Simulation summary

Compound & Symmetry & Functional & Formation energy per atom [eV atom⁻¹] \\
\hline
SrCuS2 & Cmcm & r2SCAN & -1.31 \\
Au7In2SnBi2 & C2/m & r2SCAN & -0.02 \\
Y4IrSeS2 & P2/m & r2SCAN & -1.84 \\
Ti2RhAuAl2 & P-6m2 & r2SCAN & -0.68 \\
NdDy3S6 & P2_1/m & r2SCAN & -2.42 \\
Fe4Sb3 & C2/m & r2SCAN & 0.10 \\
CaTiIr2Ge & I-4m2 & r2SCAN & -0.75 \\
CuInO2 & I-42d & r2SCAN & -1.04 \\
Na2Ba3PaS6 & C2/m & r2SCAN+rVV10 & -2.04 \\
BaCuTiSe3 & Cmcm & r2SCAN & -1.43 \\
Co4Ni15Ge & P4/mmm & r2SCAN & -0.03 \\
SrLaAsO & Pmc2_1 & r2SCAN+rVV10 & -2.32 \\
SrPd2As2 & I4/mmm & r2SCAN & -0.84 \\
ErY3S6 & R-3 & r2SCAN+rVV10 & -2.39 \\
IrPd4Pt15 & P4/mmm & r2SCAN & -0.01 \\
Na17Ba14CaN6 & P-1 & r2SCAN & -0.33 \\
ZnGa8Al2 & P4/mmm & r2SCAN & 0.15 \\
Li2Tl3NpS6 & C2/m & r2SCAN & -0.90 \\
Mg3Ag2Au2 & C2/m & r2SCAN & -0.38 \\
La12Cu5Sn & Immm & r2SCAN & -0.19 \\
Ca2TeS & P6_3/mmc & r2SCAN+rVV10 & -2.14 \\
Sn2OF2 & C2/m & r2SCAN+rVV10 & -2.04 \\
CaSc2Ag3 & P4/mmm & r2SCAN & -0.26 \\
Ca2Ir2In3Ge & Cm & r2SCAN & -0.57 \\
K2(AsF6)F2 & C2/m & r2SCAN & -2.45 \\
Mg4AgZn & I422 & r2SCAN & -0.11 \\
Mg3ZnIn2 & Ibam & r2SCAN & -0.05 \\
AgCuZnGeTe4 & I-4 & r2SCAN+rVV10 & -0.17 \\
Li2NiH5 & Cmcm & r2SCAN & -0.25 \\
MoMnGaN & P-3m1 & r2SCAN & -0.31 \\
SrNi2Rh & R3m & r2SCAN & -0.07 \\
Ba4Cu3Si20 & Pm-3n & r2SCAN & -0.25 \\